compound, case, method, remark, surface deformation energy [eV], deformation energy of the adsorbate [eV], interaction energy of the deformed adsorbate and surface [eV], "ΔEc,nl on adsorption (nonlocal dispersion term) [eV]"
"Si(OEt)4 adsorbed on GaN(0001), with OH on three in four of the top Ga atoms and H2O on the rest", "coverage 0.95 per nm², intact", r2SCAN+rVV10, "the slab has an unscreened polarization field; the surface is metastable, as it has a lower form", 0.39, 0.21, -1.63, -0.70